Calculated properties

a collision-limit estimate on ωB97M-V//PBE0-D3(BJ) run on gas-phase reaction ReO3I → ReO3 + I (remark: not checked against measurements) finished: log10 of an upper bound on the high-pressure rate constant in s⁻¹ (200 °C) = -11.4, log10 of an upper bound on the high-pressure rate constant in s⁻¹ (300 °C) = -6.5, log10 of an upper bound on the high-pressure rate constant in s⁻¹ (400 °C) = -3.1
B2GP-PLYP-D3(BJ)//ωB97X-D3(BJ) run on the gas-phase dissociative ionization e⁻ + Sc(SiH3)3 → Sc(SiH3)2 + SiH3⁺ + 2 e⁻ (remark: not checked against measurements) finished: thermochemical threshold energy at 0 K = 10.32 eV
vdW-DF2 run on benzotriazole adsorbed on bare cubic TaN(100), distorted, coverage 0.65 per nm², intact (remark: the thin slab distorts; the surface is metastable, as it has a lower form) finished: shortest bond from adsorbate N to surface Ta = 2.13 Å
r2SCAN-D4//ωB97X-D3(BJ) run on gas-phase reaction NH3 + cyclo[NHSiH2NHSiH2] → NH2SiH2NHSiH2NH2, second reactant: a molecular model of a silazane ring of two Si; surface modeled: silicon nitride (remark: not checked against measurements; a structure keeps a stray imaginary mode) finished: activation enthalpy at 298 K (from separated reactants, singlet path) = 46.7 kJ/mol
r2SCAN meta-GGA run on non-crystalline In–Ga–Zn oxide with [In]:[Ga]:[Zn] = 2:1:1, In atom (bonded to 6 O; 3.82 Å from the defect) at an O vacancy holding one H (charge +1; as H on metal; the missing O was bonded to 3 In and 1 Ga; nearest metals In at 2.0 Å, Ga at 2.0 Å, In at 2.7 Å, In at 3.3 Å and Ga at 3.6 Å) (remark: such values missed their lab check, which had only other elements; a learned potential made the glass) finished: quadrupole coupling C_Q of ¹¹⁵In = -199 MHz, field-gradient asymmetry η = 0.81
r2SCAN+rVV10 run on orthorhombic antipolar Hf0.5Zr0.5O2 (space group No. 61, Pbca) containing titanium on 25% of its cation sites, stress-free, one quasi-random Hf12Zr12Ti8O64 cell finished: effective coordination number of O = 3.4, mean bond length of O = 2.100 Å
r2SCAN+rVV10 run on a-SiO2 (4.1 OH/nm²), band of the O-H stretch of OH bonded to Si (2 modes per cell) at the reacting site before the step O-H* + SiHCl3 → O-SiHCl2* + HCl, 1.5 nm² cell (remark: such values missed their lab check in r2SCAN+rVV10; one small patch, and a learned potential made the glass) finished: harmonic wavenumber (intensity-weighted mean) = 3842 cm-1, anharmonic wavenumber (Morse estimate) = 3657 cm-1, harmonic wavenumber with D in place of H = 2798 cm-1
rev-vdW-DF2//r2SCAN+rVV10 run on β-Si3N4(0001) with 6.0 OH and 6.0 NH per nm², carrying the product of O-H* + MoO2Br2 → O-MoO2Br* + HBr, reaction MoO2Br* + H2 → MoHO2* + HBr, 1.50 nm² cell (remark: not checked against measurements; the reference surface relaxed to a lower form; the slab has a lower form) finished: activation barrier (from the adsorbed state) = 1.46 eV, transition-state energy (relative to the separated reactants) = 1.39 eV, reaction energy (from the separated reactants to the adsorbed products) = 1.19 eV, reaction energy (from the separated reactants to the separated products) = 1.45 eV, desorption energy of the gaseous product = 0.26 eV